Simulation summary

LAK on r2SCAN geometries gives an In atom (bonded to 6 O; to 5 O without the defect; 3.93 Å from the defect) at interstitial H (charge -1; as H on metal; nearest metals Ga at 1.6 Å, In at 2.1 Å, In at 2.7 Å, Zn at 3.3 Å and In at 3.4 Å) in amorphous InGaZnO4 (remark: such values missed their lab check, which had only other elements; a learned potential made the glass; usually not the lowest form at this charge; the sign means little, as η is near 1) a quadrupole coupling C_Q of ¹¹⁵In of -228 MHz.